DFT results

Formula  System  Method  Remark  Quadrupole coupling C_Q of ¹⁷O [MHz]  Field-gradient asymmetry η
amorphous InGaZnO₄ with a low mass density of 5.53 g cm⁻³  O atom (bonded to 1 In, 1 Ga and 1 Zn at 1.88 to 2.05 Å), melt-quench model no. 7, without defects  DFT (r2SCAN)  such values missed their lab check; a learned potential made the glass; the sign means little, as η is near 1  -4.69  0.98